Computed values

| Formula | Case | Functional | Remark | Result |
|---|---|---|---|---|
| clean wz-ZnO(10-10) surface | ordered monolayer of the alcohol C4H10O (R-OH → RO* + H*, R = butyl, H* on a surface anion) | r2SCAN+rVV10 on rev-vdW-DF2 geometries | not checked against measurements; a small difference, which magnifies errors; at one density or more, protons moved, so the layer isn't quite the equation's product | ΔE_rxn per additional molecule for a coverage change from 2.98 to 3.98 nm⁻² (exothermic if negative) -1.8 eV; ΔE_rxn per additional molecule for a coverage change from 3.98 to 4.47 nm⁻² (exothermic if negative) -1.4 eV |
| elementary step Mo(acac)2* + H* → Mo(acac)* + acacH* over Mo(111) | Hacac: acetylacetone (enol), acac: acetylacetonate | harmonic transition-state theory on r2SCAN+rVV10//rev-vdW-DF2 | the same calculation in rev-vdW-DF2 missed its lab check on barriers; a much lower path may exist; only an estimate, as no saddle converged | log10 of the forward rate coefficient in s⁻¹ per surface site at 200 °C, for unit coverages of the reactants -34.4; log10 of the forward rate coefficient in s⁻¹ per surface site at 300 °C, for unit coverages of the reactants -26.2; log10 of the forward rate coefficient in s⁻¹ per surface site at 400 °C, for unit coverages of the reactants -20.4; lg(k_rev/s⁻¹) at 300 °C, site-normalised, unit coverages -16.7 |
| H2O2 on Rh(111) in the presence of preadsorbed EtCp (1.9 ligands/nm²) | 1.57 nm² of surface per periodic cell | rev-vdW-DF2 | this method missed its lab check on clean surfaces | energy of adsorption (negative = exothermic) -0.66 eV |
| aqueous cleavage of the Hf-O bond of Hf(OH)3-OAl(OH)2(H2O) (a cluster model of doped or mixed HfO2) by F⁻ | 1 M etchant, 3 more waters treated explicitly, bond from the metal to the incoming group forms first | r2SCAN-D4/SMD//B3LYP-D4 | this method missed its lab check; the change with temperature is unreliable; the metal has fewer neighbors than in many solids, so may react far more easily than its film; the metal may hold too few waters; ωB97M-V's barriers on metals are below measured ones; forms with a further bridge, which can be much lower, were left out | common logarithm of the transition-state theory (TST) rate per bond per second in 1 molar etchant at 80 °C 5.9 |